With TM, we obtain for TiFeCo$_3$Au in #160 (remark: doubtful: it includes the strain energy of another functional's geometry) an energy of mixing from TiCo4Au and TiFe4Au in the F-43m structure of -27.70 meV/atom.